First-principles data

TaNb$_3$CO$_3$ (space group #160) by MACE-MPA-0 (machine-learned potential) => K$_0$ 265 GPa